K1 Ta1 Te2 (R3m), element: Te
functional: r2SCAN+rVV10, harmonic
lowest optical phonon at Γ (negative if imaginary) by r2SCAN: 96 cm⁻¹
highest phonon at Γ without the LO shift by r2SCAN: 217 cm⁻¹
lowest phonon among the waves that double the cell (negative if imaginary) by r2SCAN: 28 cm⁻¹
most imaginary phonon (negative, or 0 if there is none) by r2SCAN: 0 cm⁻¹
top of the phonon spectrum by r2SCAN: 219 cm⁻¹
mean phonon frequency by r2SCAN: 129 cm⁻¹